DFT results

formula, symmetry, system, theory, remark, result
SnSrBr4, P4/nmm, pressure: 1 GPa, r2SCAN+rVV10, -, average volume per atom 29.8 Å³/atom
Y2InGaN4, P2/m, -, GGA-PBE, -, electron effective mass m* 0.21 m_e
LiKS, P63/mmc, -, GGA-PBEsol, -, bulk modulus B 29 GPa
BaSrZr2O6, Fm-3m, at 16 GPa, vdW-DF, -, electron effective mass m* 0.46 m_e
TaBiCd2O6, R-3, -, MACE-MPA-0 (machine-learned potential), -, stiffness matrix element C44 52.81 GPa
Ga3In3N4Sb2, Cm, (100) in-plane biaxial strain of +3%, GGA-PBEsol, doubtful, total energy per atom referenced to zero strain 11.82 meV atom⁻¹
Zr2CaBaO6, Fm-3m, -, GGA-PBE, -, average volume per atom 14.7 Å³/atom
TiSnPb2O6, Pmm2, (001) in-plane biaxial strain of +0.8%, LDA, -, electron effective mass m* 0.74 m_e
InNi2Sb, Pmma, -2% uniaxial strain parallel to [001], GGA-PBE, -, lattice constant a 5.150 Å; b 4.028 Å; c-axis lattice parameter 6.749 Å; ρ_calc 8.395 g cm⁻³; mean nearest-neighbour (NN) spacing 2.590 Å; minimum first-shell coordination distance d_min of Ni 2.575 Å
SnGe, P-3m1, -, PET-MAD-S 1.6 (machine-learned potential), -, average volume per atom 29.5 Å³/atom
cubic SnCsCl3, -, -, vdW-DF-cx, -, Poisson's ratio (Voigt–Reuss–Hill average) 0.306; polycrystalline longitudinal sound velocity 3.458 km s⁻¹; polycrystalline transverse sound velocity 1.828 km s⁻¹; Debye temperature from elastic wave velocities 186.4 K
hexagonal close-packed Tl, -, "biaxially strained by +1% in the (0001) plane, cell otherwise fixed", GGA-PBEsol, "doubtful: the k-mesh, or the interpolation on it, may be too coarse; without LO-TO splitting", ω_max(Γ) 85 cm^-1